Simulation summary

PBEsol predicts that LiFeSnPbO6 (R3) has a formation energy from the elements of -1.49 eV atom⁻¹. r2SCAN gives the (11-20) surface of MgLa2MnO6 (R-3) (8.2 Å film) an electron affinity of 4.18 eV. HSE06 predicts that V2WSi6 (C222) (remark: doubtful: it includes the strain energy of another functional's geometry) has a formation energy from the elements of -0.47 eV atom⁻¹. r2SCAN gives Fe3WB4 (Pc) a magnetization M of 0.79 μB/atom. r²SCAN+rVV10 predicts that the neutral S vacancy (V(S)) (site 2 of 3) in TaPt2S3Se3 (P3m1) (36-atom cell, chemical potentials of the pure elements) has a formation energy E_f of 2.13 eV. PBEsol predicts that a Ga dopant on a Si site (Ga(Si)) in La4Si2Sb (I-42d) (substitution level 1/8) has a ΔE_sub of 0.48 eV. r2SCAN gives a neutral Te vacancy (site 2 of 2) in La6Bi2AsTe3 (P-1) (36-atom cell) a mean density of states in a window of roughly ±0.4 eV centred on EF of 0.499 states/eV per atom. GAM gives Al3B2As5 (Imm2) a conduction-band effective mass of 0.33 m_e.